Simulation summary

- low-cristobalite SiO₂(101) (single-silanol coverage: 4.9 nm⁻²), band of the Si-O stretch of OH bonded to Hf and Si (one mode per cell) at the reacting site before the step O-HfCl3* + Me2NNH2 → O-HfCl2(NHNMe2)* + HCl (earlier: HfCl4 binds at O-H and loses Cl as HCl), in-plane cell area of 1.6 nm²: rev-vdW-DF2 (remark: not checked against measurements; less sure, as it couples to atoms that were held) infrared intensity I⊥ (per cell, field perpendicular to the surface plane) 29 km/mol